{"formula": "monoclinic Ba5ScO6", "sg": "C2/m, no. 12", "case": "(021)-oriented surface", "xc": "r2SCAN", "surface energy per unit area [J/m^2]": 0.42}
{"formula": "triclinic I3Br", "sg": "P-1, no. 2", "case": "(111)-oriented surface", "xc": "r²SCAN+rVV10", "surface energy per unit area [J/m^2]": 0.18}
{"formula": "triclinic SrMo2O5(SeO3)2", "sg": "P-1, no. 2", "case": "(100)-oriented surface", "xc": "r2SCAN", "surface energy per unit area [J/m^2]": 0.07}
{"formula": "tetragonal Ga4GeSb2S", "sg": "I-42m, no. 121", "case": "(110)-oriented surface", "xc": "r²SCAN+rVV10", "surface energy per unit area [J/m^2]": 0.68}
{"formula": "tetragonal Nb4VZnSb2", "sg": "I4/mcm, no. 140", "case": "(211)-oriented surface", "xc": "r2SCAN", "surface energy per unit area [J/m^2]": 1.81}
{"formula": "La3Ni4Al7", "sg": "C2/m", "case": "(100) surface, no spin", "xc": "r²SCAN+rVV10", "surface energy per unit area [J/m^2]": 1.40}
{"formula": "cubic Co7SnSi16", "sg": "Fm-3m, no. 225", "case": "(331)-oriented surface, ISPIN = 1", "xc": "r2SCAN", "surface energy per unit area [J/m^2]": 1.38}
{"formula": "monoclinic BaSn2O2(OH)2", "sg": "P21/m, no. 11", "case": "(101)-oriented surface", "xc": "r²SCAN+rVV10", "surface energy per unit area [J/m^2]": 0.39}
{"formula": "orthorhombic NbW2MoB4", "sg": "Amm2, no. 38", "case": "(001)-oriented surface", "xc": "r2SCAN", "surface energy per unit area [J/m^2]": 2.82}
{"formula": "tetragonal La4Bi2Te", "sg": "I-42d, no. 122", "case": "(101)-oriented surface", "xc": "r2SCAN", "surface energy per unit area [J/m^2]": 0.77}
{"formula": "hexagonal InHf3N2", "sg": "P63/mmc, no. 194", "case": "(10-12)-oriented surface", "xc": "r2SCAN", "surface energy per unit area [J/m^2]": 1.72}
{"formula": "cubic Zr3V3C", "sg": "Fd-3m, no. 227", "case": "(110)-oriented surface", "xc": "r2SCAN", "surface energy per unit area [J/m^2]": 2.00}